DFT (PBEsol) run on Ba4Mg2In2Si3Ge (Fmm2) finished: average distance d_avg from Si to the 3 nearest atoms = 2.623 Å
r2SCAN meta-GGA run on Si3Ge2C7 (Cm) finished: average distance d_avg from Si to the 3 nearest atoms = 2.059 Å, average distance d_avg from Ge to the 3 nearest atoms = 2.088 Å
DFT (PBEsol) run on GeSi3C3Sn (Cm) finished: average distance d_avg from Si to the 3 nearest atoms = 1.952 Å
DFT (PBEsol) run on Ta3AlSi2C5 (Cm) finished: average distance d_avg from Si to the 3 nearest atoms = 1.911 Å, average distance d_avg from Al to the 3 nearest atoms = 1.973 Å